{"compound": "the gas-phase ligand exchange W((CH3)3CN)2(N(CH3)2)2 + Si2H6 → WH((CH3)3CN)2(N(CH3)2) + CH3N(CH3)SiH2SiH3", "method": "PBE0-D3(BJ)//ωB97X-D3(BJ)", "remark": "not checked against measurements", "activation enthalpy at 298 K relative to the separated reactants on the singlet surface [kJ mol⁻¹]": 29.7}
{"compound": "the gas-phase abstraction SiCl(CH3)3 + GeH3 → Si(CH3)3 + GeH3Cl", "method": "r2SCAN-D4//ωB97X-D3(BJ)", "remark": "the same calculation in ωB97M-V missed its lab check on activation energies", "enthalpy of the doublet transition state relative to the separated reactants at 298 K [kJ mol⁻¹]": 100.7}